DFT results

HSE06 on r2SCAN geometries predicts that an O atom (bonded to 1 In and 2 Ga; 2.55 Å from the defect) at an O vacancy (charge +2; the missing O was bonded to 2 Ga and 3 Zn; nearest metals Zn at 2.1 Å, Ga at 2.2 Å, Zn at 2.4 Å, Zn at 2.4 Å and Ga at 2.8 Å) in a-InGaZnO4 at a low density of 5.53 g/cm³ (remark: such values missed their lab check; a learned potential made the glass; includes a lasting rearrangement of the glass) has a quadrupole coupling C_Q of ¹⁷O of 5.17 MHz.